Simulation summary

Within B2GP-PLYP-D3(BJ)//ωB97X-D3(BJ), the B(OH2) + Cl⁻ channel of DEA to gaseous BCl(OH2) (remark: not checked against measurements) is found to have a reaction threshold energy from thermochemistry at 0 K of 1.57 eV. the BCl(PH3) + Cl⁻ channel of DEA to gaseous BCl2(PH3) was studied in ωB97M-V//ωB97X-D3(BJ) (remark: not checked against measurements; a ground state's spin is unsure; a ligand is only loosely held, with no true bond), where its reaction threshold energy from thermochemistry at 0 K equals 0.62 eV. the gas-phase dissociative ionization e⁻ + Hthd → thd + H⁺ + 2 e⁻ (parent molecule: 2,2,6,6-tetramethyl-3,5-heptanedione (enol), thd: the neutral radical of the 2,2,6,6-tetramethyl-3,5-heptanedionato ligand) was studied in B2GP-PLYP-D3(BJ)//ωB97X-D3(BJ) (remark: this method's mean absolute error is over its lab check's limit), where its reaction threshold energy from thermochemistry at 0 K equals 17.74 eV. Within PBE0-D3(BJ)//ωB97X-D3(BJ), the gas-phase dissociative electron attachment e⁻ + InCl2(OEt) → InCl2⁻ + OEt (remark: not checked against measurements; a structure keeps a stray imaginary mode) is found to have a reaction threshold energy from thermochemistry at 0 K of -0.54 eV. Within B2GP-PLYP-D3(BJ)//ωB97X-D3(BJ), the gas-phase electron-impact dissociative ionization B(OH)3 + e⁻ → OH⁺ + B(OH)2 + 2e⁻ (remark: not checked against measurements) is found to have a reaction threshold energy from thermochemistry at 0 K of 19.16 eV. Within PBE0-D3(BJ)//ωB97X-D3(BJ), gas-phase dissociative attachment (e + HfCl(NH2) → NH2 + HfCl⁻) (remark: not checked against measurements; the spin-orbit correction may lower a closed shell slightly too much) is found to have a reaction threshold energy from thermochemistry at 0 K of 4.01 eV. the gas-phase dissociative electron attachment e⁻ + Bi(OMe) → Bi⁻ + OCH3 was studied in B2GP-PLYP-D3(BJ)//ωB97X-D3(BJ) (remark: not checked against measurements), where its reaction threshold energy from thermochemistry at 0 K equals 1.20 eV. Within B2GP-PLYP-D3(BJ)//ωB97X-D3(BJ), the gas-phase dissociative electron attachment e⁻ + GeCl2(NMe3) → GeCl(NMe3) + Cl⁻ (remark: not checked against measurements) is found to have a reaction threshold energy from thermochemistry at 0 K of 0.64 eV. Within CCSD(T)//ωB97X-D3(BJ), the gas-phase dissociative ionization e⁻ + NHSiMe3 → (CH3)2SiNH + CH3⁺ + 2 e⁻ (parent molecule: trimethylsilylaminyl radical) (remark: not checked against measurements) is found to have a reaction threshold energy from thermochemistry at 0 K of 11.55 eV. Within r2SCAN-D4//ωB97X-D3(BJ), the gas-phase dissociative ionization e⁻ + MoCp2Br2 → MoCpBr2⁺ + Cp + 2 e⁻ (remark: not checked against measurements) is found to have a reaction threshold energy from thermochemistry at 0 K of 9.45 eV. the gas-phase dissociative electron attachment e⁻ + CFClBrI → CFClBr⁻ + I was studied in ωB97M-V//ωB97X-D3(BJ) (remark: not checked against measurements), where its reaction threshold energy from thermochemistry at 0 K equals -0.40 eV. the gas-phase dissociative ionization e⁻ + Pd(hfac)2 → Pd(hfac)⁺ + hfac + 2 e⁻ (hfac: hexafluoroacetylacetonato) was studied in B2GP-PLYP-D3(BJ)//ωB97X-D3(BJ) (remark: not checked against measurements), where its reaction threshold energy from thermochemistry at 0 K equals 12.50 eV. Within ωB97M-V//ωB97X-D3(BJ), the gas-phase dissociative ionization e⁻ + SiI(OMe)3 → SiI(OMe)2 + OCH3⁺ (rearranged) + 2 e⁻ (remark: not checked against measurements) is found to have a reaction threshold energy from thermochemistry at 0 K of 12.29 eV. Within ωB97M-V//ωB97X-D3(BJ), the gas-phase dissociative electron attachment e⁻ + SnCl3Br → SnCl3 + Br⁻ (remark: not checked against measurements) is found to have a reaction threshold energy from thermochemistry at 0 K of -0.28 eV. Within r2SCAN-D4//ωB97X-D3(BJ), the gas-phase dissociative electron attachment e⁻ + SiMe2(OiPr) → SiMe(OiPr)⁻ + CH3 (remark: not checked against measurements) is found to have a reaction threshold energy from thermochemistry at 0 K of 1.98 eV. the gas-phase ion-pair formation e⁻ + MoCp2Cl2 → MoCp2Cl⁺ + Cl⁻ + e⁻ was studied in ωB97M-V//ωB97X-D3(BJ) (remark: not checked against measurements; a ground state's spin is unsure), where its reaction threshold energy from thermochemistry at 0 K equals 5.53 eV. the gas-phase ion-pair formation e⁻ + InMe(AsH3) → In(AsH3)⁺ + CH3⁻ + e⁻ was studied in ωB97M-V//ωB97X-D3(BJ) (remark: not checked against measurements), where its reaction threshold energy from thermochemistry at 0 K equals 7.51 eV. Within B2GP-PLYP-D3(BJ)//ωB97X-D3(BJ), electron-impact ion-pair formation from gas-phase FeO(OH) giving Fe(OH)⁺ and O⁻ (remark: not checked against measurements; a ground state's spin is unsure) is found to have a reaction threshold energy from thermochemistry at 0 K of 10.68 eV. Within PBE0-D3(BJ)//ωB97X-D3(BJ), the gas-phase dissociative electron attachment e⁻ + Al(NEtMe)3 → Al(NEtMe)2 + NEtMe⁻ (remark: not checked against measurements) is found to have a reaction threshold energy from thermochemistry at 0 K of 3.21 eV. the gas-phase ion-pair formation e⁻ + Hf(MeCp)2Me → Hf(MeCp)Me⁺ + MeCp⁻ + e⁻ was studied in r2SCAN-D4//ωB97X-D3(BJ) (remark: not checked against measurements), where its reaction threshold energy from thermochemistry at 0 K equals 8.90 eV. the gas-phase dissociative electron attachment e⁻ + PCl2(SMe) → PCl2⁻ + SMe was studied in r2SCAN-D4//ωB97X-D3(BJ) (remark: not checked against measurements), where its reaction threshold energy from thermochemistry at 0 K equals 1.12 eV. the gas-phase dissociative ionization e⁻ + HCOOMe → CH3OCO + H⁺ + 2 e⁻ (parent molecule: methyl formate) was studied in PBE0-D3(BJ)//ωB97X-D3(BJ), where its reaction threshold energy from thermochemistry at 0 K equals 17.72 eV. Within ωB97M-V//ωB97X-D3(BJ), the gas-phase dissociative electron attachment e⁻ + Ge(SiCl3)Cl3 → Ge(SiCl3)Cl2⁻ + Cl (remark: not checked against measurements) is found to have a reaction threshold energy from thermochemistry at 0 K of 0.10 eV. the gas-phase ion-pair formation e⁻ + 4-ClC6H4NH2 → C6H4Cl⁺ (SMILES Clc1cc[c]cc1) + NH2⁻ + e⁻ (parent molecule: 4-chloroaniline) was studied in ωB97M-V//ωB97X-D3(BJ) (remark: not checked against measurements), where its reaction threshold energy from thermochemistry at 0 K equals 12.20 eV. the gas-phase ion-pair formation e⁻ + RhMe2 → RhMe⁺ + CH3⁻ + e⁻ was studied in r2SCAN-D4//ωB97X-D3(BJ) (remark: not checked against measurements), where its reaction threshold energy from thermochemistry at 0 K equals 10.47 eV. Within r2SCAN-D4//ωB97X-D3(BJ), the gas-phase ion-pair formation e⁻ + Rh(Me-amd)(C2H4) → Rh(C2H4)⁺ + Me-amd⁻ + e⁻ (Me-amd: N,N'-dimethylacetamidinato) (remark: not checked against measurements) is found to have a reaction threshold energy from thermochemistry at 0 K of 8.76 eV. the gas-phase dipolar dissociation e⁻ + Rh(CO)(PF3) → Rh(PF3)⁻ + CO⁺ + e⁻ was studied in ωB97M-V//ωB97X-D3(BJ) (remark: not checked against measurements; unsure, as CCSD(T) disagrees), where its reaction threshold energy from thermochemistry at 0 K equals 14.31 eV. the gas-phase dissociative electron attachment e⁻ + HfMe(NMe2) → HfMe + NMe2⁻ was studied in CCSD(T)//ωB97X-D3(BJ) (remark: not checked against measurements; the spin-orbit correction may lower a closed shell slightly too much), where its reaction threshold energy from thermochemistry at 0 K equals 3.59 eV. the CFI2 + H⁻ channel of DEA to gaseous CHFI2 was studied in CCSD(T)//ωB97X-D3(BJ) (remark: not checked against measurements), where its reaction threshold energy from thermochemistry at 0 K equals 3.28 eV. electron-impact ion-pair formation from gas-phase NbOF2 giving NbF2⁺ and O⁻ was studied in r2SCAN-D4//ωB97X-D3(BJ) (remark: not checked against measurements), where its reaction threshold energy from thermochemistry at 0 K equals 14.16 eV. the gas-phase ion-pair formation e⁻ + InMe(OiPr) → InMe⁻ + OiPr⁺ (rearranged) + e⁻ was studied in CCSD(T)//ωB97X-D3(BJ) (remark: not checked against measurements), where its reaction threshold energy from thermochemistry at 0 K equals 7.48 eV. electron-impact ion-pair formation from gas-phase SnH3(NiPr2) giving SnH2(NiPr2)⁺ and H⁻ was studied in r2SCAN-D4//ωB97X-D3(BJ) (remark: not checked against measurements), where its reaction threshold energy from thermochemistry at 0 K equals 8.56 eV.